We ran MACE-MPA-0 (machine-learned potential) on the BaGa5 (11-20) surface [P6/mmm] (9.1 Å film) and found that its E_surf is 0.5 J m-2.
When MgY2Ag [P4/mmm] is calculated with PET-OMat-S (machine-learned potential), the G_VRH is 24.65 GPa, the Young's modulus E in the Hill approximation is 63.42 GPa, the second-order elastic constant C11 is 77.45 GPa, the second-order elastic constant C12 is 41.33 GPa, the second-order elastic constant C13 is 38.89 GPa and the second-order elastic constant C33 is 58.09 GPa.
We ran PBEsol+U on a neutral C interstitial in NiCO3 [R-3c] (40-atom cell) (remark: not the ground state) and found that its net spin magnetization integrated over the cell is 16 Bohr magnetons and its highest spin magnetic moment among all atomic sites is 1.750 Bohr magnetons.
We ran r2SCAN on the PtAu4Ag (010) surface [Cmc2_1] (14.8 Å film) (remark: doubtful: the cells may differ in a second way, such as a distortion that only some of them made, so their differences needn't come from the stated change) and found that its DOS within ~0.2 eV of EF is 0.322 states/eV per atom.
We ran r2SCAN on carbon at the nitrogen position (next to 4 Sc and 2 Y) in YSc2N3 [Pmmn] (2.78% C) and found that its a is 3.268 Å, its lattice parameter b is 4.665 Å, its lattice parameter c is 9.862 Å, its ⟨d⟩ from the doped site to its 6 NNs is 2.339 Å and its volume change per atom is 0.335 %.
When D022 NbAl3 is calculated with LDA, the DOS within ~0.4 eV of EF is 0.175 states/eV per atom.
When Mn2CoNi [I-4m2] is calculated with PET-OMat-S (machine-learned potential), the heat of formation is 0.0 eV atom⁻¹.
We ran r2SCAN on the (110) surface of Y5RhAu4 [P4/mmm] (5.0 Å film) and found that its computed band-gap energy is 0.0 eV.